Computed values

## hexagonal close-packed Os, 189Os Mössbauer resonance
r²SCAN results
osmium isomer shift δIS (rel. to Ir-189 source): -0.57 mm/s

## ZnFeO(PO4) (Cc, monoclinic)
r²SCAN+U shifted to the HSE06 gap results
long-wavelength refractive index: 1.85
ion-clamped dielectric constant: 3.42
n at 589 nm: 1.90
long-wavelength birefringence: 0.171
refractive-index anisotropy at 589 nm: 0.207
reciprocal dispersive power: 21

## BaAgSbSe3 (P21/m, monoclinic)
r²SCAN+rVV10 results
elastic stiffness C46: -2.7 GPa

## Y2ScRh3 (Cmmm, orthorhombic)
r²SCAN results
plasma frequency: 4.51 eV
r.m.s. Fermi speed: 6.10 ×10⁵ m/s
ρ0λ product: 15.6 ×10⁻¹⁶ Ω m²
min. plasma freq.: 4.03 eV
largest intraband plasma frequency: 4.79 eV
ρ0λ along the best axis: 14.1 ×10⁻¹⁶ Ω m²